Calculated properties

formula & case & method & remark & electric quadrupole coupling constant C_Q of the O-17 nucleus [MHz] \\
\hline
InGaZnO$_4$ (amorphous, low density, 4.75 g/cm³) & O atom (bonded to 1 Ga and 2 Zn at 1.83 to 1.92 Å), sample 2, generated by quenching, no defect introduced & LAK on r2SCAN geometries & such values missed their lab check; a learned potential made the glass & 4.78 \\